DFT results

r²SCAN run on RhSrAs (No. 194), (11-20) face, 8.3 Å thick film finished: specific surface energy = 0.97 J/m2
r²SCAN run on InZn2Au2 (No. 127), (100) face, 7.8 Å thick film finished: ⟨d_NN⟩ = 2.687 Å, film thickness (nucleus to nucleus) = 6.237 Å, minimum interatomic distance = 2.590 Å